{"formula": "CrSeCl", "sg": "Pmmn", "xc": "r2SCAN", "remark": "the magnetic order is undecided", "total magnetic moment per atom [μB/atom]": 1.00}
{"formula": "Rb3LaBr6", "sg": "R3", "xc": "an optimally tuned hybrid (PBE-based, with a spin-orbit correction)", "calculated direct–fundamental bandgap difference (optimally tuned hybrid functional) [eV]": 0.00}
{"formula": "NaEuPO4", "sg": "C2/m", "xc": "r²SCAN+U, with Eu²⁺ and U = 5 eV", "r2SCAN+U band gap including 4f electrons [eV]": 2.51}
{"formula": "Ti2Fe3Zn2", "sg": "P6/mmm", "xc": "PBE", "site magnetic moment (max.) [μB]": 1.82, "μ_0M_s [T]": 0.31, "absolute spin polarisation at the Fermi level [%]": 9}
{"formula": "Mg2In2Se5", "sg": "P1", "xc": "r²SCAN+rVV10", "volumetric mass density [g cm⁻³]": 4.47, "E_coh [eV atom⁻¹]": 3.50}
{"formula": "Li4SnS3", "sg": "Pmmn", "xc": "r2SCAN", "total magnetic moment per atom [μB/atom]": 0.00}
{"formula": "Mg7Si2Te3", "sg": "Imm2", "xc": "PBE", "calculated band gap [eV]": 0.89}
{"formula": "Na7Co4O12", "sg": "C2", "xc": "r2SCAN", "volumetric mass density [g cm⁻³]": 4.23, "signed distance to the hull of all other phases (positive above) [meV/atom]": 55, "E_coh [eV atom⁻¹]": 4.01, "N(EF) [per eV per atom]": 0.11}